Computed values

We ran PBEsol ΔSCF on HSE06 geometries on a Si atom (bonded to 1 H at 1.53 Å, 1 O at 1.75 Å and 3 Si at 2.34 to 2.53 Å; bonded to the added H; 2.3 Å into the Si from the interface) at a regular Si-Si bond with added H (charge -1; 1.6 Å into the Si from the interface) in a stack of model 2 of the SiO2/Si(001) interface (remark: atoms' shifts narrowly missed their lab check; one small model of the interface; the frozen core made Si's shifts 12% too large in test molecules) and found that its core-level Si 2p binding-energy shift (relative to the mean line inside the Si without the defect) is 0.02 eV, its initial-state part of the Si 2p shift (relative to the mean line inside the Si without the defect) is -0.25 eV and its final-state (screening) part of the Si 2p shift (relative to the mean line inside the Si without the defect) is 0.27 eV.
When Ir on the Ga site (IrGa) in InGaZnO4 (IGZO) (space group P2/m, monoclinic) (Ga and Zn ordered in rows, charge +3, spin 1/2, about Cs symmetry, nucleus: In with 6 O at 2.15 to 2.33 Å, 3.73 Å from the atom with the most spin) is calculated with DFT-HSE06, the quadrupole coupling eQVzz/h of ¹¹⁵In is 217 MHz, the field-gradient asymmetry η is 0.49, the net spin on the atom (in its Voronoi cell) is -0.001 electrons and the net p spin on the atom (in its PAW sphere) is -0.001 electrons.
When an Al atom (bonded to 4 O at 1.71 to 1.86 Å; 2.3 Å from the defect's centre; 2.8 Å into the amorphous Al2O3 from the interface) at interstitial H (charge +1; 4.0 Å into the amorphous Al2O3 from the interface) in a stack of amorphous Al2O3 on an amorphous SiO2 substrate is calculated with PBEsol ΔSCF on HSE06 geometries (remark: atoms' shifts narrowly missed their lab check; one small model of the interface; the frozen core made Al's shifts 12% off in test molecules), the core-level Al 2p binding-energy shift (relative to the mean line inside the amorphous Al2O3 without the defect) is 1.36 eV, the initial-state part of the Al 2p shift (relative to the mean line inside the amorphous Al2O3 without the defect) is 1.20 eV and the final-state (screening) part of the Al 2p shift (relative to the mean line inside the amorphous Al2O3 without the defect) is 0.16 eV.
When a dangling bond of C3≡Si• type near the SiO2/4H-SiC(11-20) interface (0.8 Å into the 4H-SiC from interface 1, total charge 0, reaction: Si• + H2 → Si-H + H) is calculated with r²SCAN+rVV10 (remark: one path at one site in one model; the end is hardly a minimum; the same calculation in HSE06 missed its lab check), the energy of the final state relative to the neutral dangling bond alone and H2 in the gas is 0.59 eV.
When the gas-phase reaction ZnMe(nBu) → ZnHMe + C4H8 (C4H8: 1-butene) is calculated with PBE0-D3(BJ) (remark: not checked against measurements), the reaction enthalpy at 298 K is 105.1 kJ/mol and the reaction entropy at 298 K and 1 bar is 134 J/(mol K).
We ran transition-state theory on optB88-vdW//r²SCAN+rVV10 on MoOCl4 adsorbed on clean, unfunctionalized surface of amorphous HfO2 (1.19 nm² cell) (remark: not checked against measurements; one patch of a glass that a learned potential made; the adsorbed molecule has a nearly broken bond) and found that its Arrhenius activation energy of molecular desorption (250 °C) is 2.49 eV, its log10 of the rate constant of molecular desorption in s⁻¹ (150 °C) is -12.0, its log10 of the rate constant of molecular desorption in s⁻¹ (250 °C) is -6.3, its log10 of the rate constant of molecular desorption in s⁻¹ (350 °C) is -2.5 and its log10 of the rate constant of molecular desorption in s⁻¹ (450 °C) is 0.3.
We ran PBE0-D3(BJ)//ωB97X-D3(BJ) on the gas-phase abstraction WH2Cp2 + H → WHCp2 + H2 (remark: the same calculation in ωB97M-V missed its lab check on activation energies; strong spin-orbit coupling is left out) and found that its activation enthalpy at 298 K (from separated reactants, doublet path) is -50.0 kJ/mol.
We ran r²SCAN-D4//ωB97X-D3(BJ) on the gas-phase dissociation BiCl3 → BiCl2 + Cl (remark: not checked against measurements) and found that its bond dissociation energy at 0 K is 3.13 eV.
When the Sc + Ta system (two neutral atoms in free space) (lowest electronic state found, relative to the separate atoms) is calculated with scalar-relativistic PBE0 (remark: not checked against measurements; lacks spin-orbit coupling, which matters here), the interaction energy (1 Å apart) is 134.1 eV, the interaction energy (1.1 Å apart) is 84.01 eV, the interaction energy (1.2 Å apart) is 52.92 eV, the interaction energy (1.3 Å apart) is 32.48 eV, the interaction energy (1.4 Å apart) is 19.25 eV and the interaction energy (1.5 Å apart) is 10.82 eV.
When a pseudomorphic W film on Pd(111) is calculated with r²SCAN+rVV10, the lower principal misfit strain (positive if stretched) (against its own bcc (110)) is -13.0 %, the higher principal misfit strain (positive if stretched) (against its own bcc (110)) is 6.6 % and the biaxial misfit strain (positive if stretched) (against fcc (111) at the same volume per atom) is -2.3 %.
We ran DFT-r2SCAN on interstitial F in Al (space group Fm-3m) (most stable site, F next to 4 Al) and found that its Bader charge of F is -1.10 e and its Bader volume of F is 10.6 Å³.
When C at the symmetric (10-12)[1-210] tilt GB in Ru (hcp) (interstitial, 2.92 solute atoms per nm²) is calculated with r²SCAN + Landauer transport (remark: this method missed its lab check on pure metals' clean boundaries; may not be converged), the specific resistance added to the clean boundary's is 0.001 fΩ m², the specific resistance is 0.545 fΩ m², the mean electron reflection probability is 48.6 % and the Landauer conductance per area is 0.8926 ×10¹⁵ S/m².
We ran LAK on r²SCAN geometries on an H atom (neighbours Ga at 1.68 Å (which has 3 O), Ga at 1.74 Å (3 O); nearest O at 2.75 and 2.79 Å) at an O vacancy holding two H (charge +2; as one H on metal and a hydroxyl; the missing O was bonded to 2 Ga and 1 Zn; nearest metals Ga at 1.9 Å, Ga at 2.0 Å, Zn at 2.9 Å, Ga at 3.3 Å and Ga at 3.3 Å) in amorphous In-Ga-Zn oxide (In:Ga:Zn = 1:3:2) (remark: such values missed their lab check, which had only other elements; a learned potential made the glass) and found that its quadrupole coupling C_Q of ²H is 0.062 MHz and its field-gradient asymmetry η is 0.60.
When the band of the torsion of OH bonded to Hf (one mode per cell) at the reacting site before the step Hf-O-H* + SiCl4 → Hf-O-SiCl3* + HCl (earlier: HfCl4 binds at O-H and loses Cl as HCl, then H2O replaces the grafted group's Cl with OH, releasing HCl (three times)) on α-cristobalite SiO2(101) surface with 4.9 single silanol groups per nm² (1.6 nm² cell) is calculated with r²SCAN+rVV10 (remark: less sure, as it couples to atoms that were held), the share of the named motion in the band is 79 %.
We ran transition-state theory on r²SCAN+rVV10 on the reaction N-H* + MoCl5 → N-MoCl4* + HCl on amorphous Si3N4 with 4.3 NH2 and 4.3 NH per nm² (1.16 nm² cell, gas at 10 Pa) (remark: this method missed its lab check on sticking probabilities; includes a surface proton's move; its edge-sharing tetrahedra may be unusually reactive; one patch of a glass that a learned potential made; the adsorbed by-product has given its proton to another atom; the slab has a lower form) and found that its log10 of the net rate per site in s⁻¹, ignoring competing reactions (150 °C) is -4.9, its log10 of the net rate per site in s⁻¹, ignoring competing reactions (250 °C) is -1.5, its log10 of the net rate per site in s⁻¹, ignoring competing reactions (350 °C) is 0.7 and its log10 of the net rate per site in s⁻¹, ignoring competing reactions (450 °C) is 2.3.
We ran rev-vdW-DF2 on Al(CH3CH(CH3)O)(N(CH3)2) adsorbed on Al-terminated Al3Ti(110) (remark: this method missed its lab check) and found that its formation energy (against Al(s), CH4(g), H2O(g), NH3(g) and H2(g)) is 0.87 eV.
When SiI3OC(CH3)(CHC(CH3)(O))* → SiI2OC(CH3)(CHC(CH3)(O))* + I* on Ni/Si-terminated NiSi(111) is calculated with RPBE//rev-vdW-DF2 (remark: not checked against measurements; a lower, chelated state may have been missed), the reaction energy (each species adsorbed separately) is -1.62 eV.
We ran HSE06 ΔSCF on r²SCAN+rVV10 geometries on an F atom (bonded to Sn; accepting 2 H bonds from O; one of 2 alike) of intact adsorbed SnF4 on hydroxyl-terminated α-Al2O3(0001) at a bridging OH coverage of 15.3 nm⁻² (coverage 0.73 per nm²) (remark: its lab check passed, but had no case like this; at best metastable, as a reacted form is lower; a bond of the surface opens) and found that its core-level F 1s binding energy (from the vacuum level of the adsorbate-free surface, calibrated to one measured line) is 688.30 eV.
We ran DD-r²SCAN + one-dimensional multiphonon theory with HSE06 coupling on the complex formed by substitutional Au and substitutional Al (AuSi–AlSi) in silicon-I (net spin 1 μB at charge +1 and 2 μB at charge 0) (remark: the spin is unsure; from an extrapolated curve; such values missed their lab check badly, and real capture can be far faster) and found that its direct multiphonon capture cross-section at 300 K (hole capture at charge 0) is 1e-14 cm².
When an O atom (bonded to 2 In and 1 Ga; 3.08 Å from the defect) at an O vacancy holding two H (charge +2; as one H on metal and a hydroxyl; the missing O was bonded to 2 In and 2 Zn; nearest metals In at 2.0 Å, Zn at 2.2 Å, In at 2.4 Å, Zn at 2.7 Å and Zn at 3.1 Å) in amorphous oxide with a metal composition of In:Ga:Zn = 3:1:1 is calculated with DFT-r2SCAN (remark: not checked against measurements; a learned potential made the glass; without the cell's charged background, about 0.2 eV higher per unit of positive charge; with the core hole its sign may differ), the initial-state O 1s binding-energy shift (relative to its element's mean in the defect-free film) is 0.35 eV and the initial-state O 1s binding-energy shift (relative to the same atom without the defect) is 0.06 eV.
When Ni occupying Al sites at a symmetric tilt boundary in CsCl-type NiAl (Σ = 5, boundary plane (310), tilt axis [001]) (1.29 solute atoms per nm²) is calculated with PBEsol + Landauer transport (remark: the same calculation in r2SCAN missed its lab check on pure metals' clean boundaries; may not be converged), the specific resistance added to the clean boundary's is -0.010 fΩ m², the specific resistance is 0.546 fΩ m², the mean electron reflection probability is 35.5 % and the Landauer conductance per area is 0.6496 ×10¹⁵ S/m².
When the entrance-channel complex of the gas-phase CH3CH2OH + Si(NH2)(OSiH3)3 → NH3 + Si(OSiH3)3(OCH2CH3) reaction (singlet; second reactant: a molecular model of an amino group on oxide; surface modeled: silicon oxynitride) is calculated with ωB97X-D3(BJ), the entropy at 298 K and 1 bar relative to the separated reactants is -186.6 J/(mol K) and the total Hirshfeld charge on the first reactant's atoms is 0.06 e.
We ran RPBE//rev-vdW-DF2 on Si3H8* dissociation to SiH3SiH2* + SiH3* on Si-terminated WSi2(112) (tetragonal phase) (remark: the reactant is unbound in this method, so this means little) and found that its activation barrier from the adsorbed reactant is 0.73 eV.
We ran DFT-r2SCAN on O vacancy in the vicinity of the a-Al2O3/a-ZrO2 interface (0.1 Å into the amorphous Al2O3 from interface 1, total charge 0, reaction: the O vacancy + H2 → 2 H on its cations) (remark: one path at one site in one model; the H2 is bound to the site; a doubtful saddle; no saddle lies above both ends; not checked against measurements) and found that its reverse barrier is 1.38 eV.
When N2H4 dissolved in water (singlet; ligand, in any protonation state: hydrazine) is calculated with B3LYP-D4/C-PCM with no outer waters, the highest harmonic wavenumber is 3555 cm-1.
We ran DFT (LDA) on (Ta, N)-codoped Hf0.5Zr0.5O2 in the antipolar Pbca structure (3.12% cation and 1.56% anion substitution, respectively) (stress-free, one quasi-random Zr16Hf15TaO63N cell) (remark: not checked against measurements) and found that its theoretical band gap (counting any defect levels) is 3.6 eV.
We ran DFT-r2SCAN on an O atom (bonded to 4 In at 2.12 to 2.30 Å) (the lower in coupling of 2 such) in amorphous oxide with a metal composition of In:Ga:Zn = 10:1:1 (defect-free, quenched sample 4) (remark: such values missed their lab check; a learned potential made the glass) and found that its quadrupole coupling C_Q of ¹⁷O is 1.35 MHz and its field-gradient asymmetry η is 0.88.
We ran rev-vdW-DF2 on the reaction C2H6* → 2 CH3* on Si-terminated ZrSi2(021) (axes c < a < b) and found that its C-C distance in the transition state (breaking bond) is 2.20 Å, its magnitude of the transition state's imaginary frequency (rigid slab) is 767 cm-1, its net Bader charge on the adsorbate in the transition state is -0.21 e and its zero-point correction to the forward barrier is -0.14 eV.
When tetragonal (P42/nmc) Hf0.5Zr0.5O2 with Ba on 3.12% of the cation sites and compensating vacancies on 1.56% of the O sites (clamped to the polar phase's (001) plane at 0% biaxial strain, in its own lowest orientation, one quasi-random Zr16Hf15BaO63 cell) is calculated with r²SCAN+rVV10 (remark: the tetragonal cell is distorted, and is tetragonal only on average), the mean Bader charge of Ba is 1.55 e, the mean Bader charge of Hf is 2.72 e, the mean Bader charge of Zr is 2.69 e and the mean Bader charge of O is -1.36 e.
When the ligand transfer F* + SiCl2(CH3)2 → Cl* + SiFCl(CH3)2, which hands Cl to the added Al atom (originally bonded to 5 F) on alpha-AlF3 (01-12) slab with one surplus AlF3 formula unit on the surface (1.92 nm² cell) is calculated with r²SCAN+rVV10 (remark: this method missed its lab check on barriers; the barrier may be largely the molecule's release from another site), the activation barrier (from the adsorbed state) is 1.67 eV, the transition-state energy (relative to the separated reactants) is 0.70 eV, the reverse barrier (from the adsorbed products) is 2.26 eV and the overall barrier (largest rise from any state to a later one, desorption included) is 1.67 eV.
When the reaction SiH2Cl2(g) → SiH2Cl* + Cl* (dissociative adsorption; the two halves go to the two atoms of one dimer) at whichever two nearby dimer atoms give the lowest path (bare Si and bare Si) on adsorbate-free Si-terminated Ge(001) surface with 2×1 periodicity (2.56 nm² cell) is calculated with r²SCAN+rVV10, the zero-point correction to the activation barrier (from the adsorbed state) is -0.01 eV, the zero-point correction to the transition-state energy (relative to the separated reactants) is 0.01 eV, the zero-point correction to the adsorption energy before reaction is 0.01 eV and the zero-point correction to the reaction energy (from the separated reactants to the product) is 0.02 eV.
We ran CCSD(T)//ωB97X-D3(BJ) on the gas-phase dissociative ionization e⁻ + Ta(OMe) → Ta + OCH3⁺ (rearranged) + 2 e⁻ (remark: not checked against measurements; includes a large, rough spin-orbit shift; spin-contaminated; an atom's spin-orbit lowering may be too small) and found that its thermochemical threshold energy at 0 K is 11.58 eV.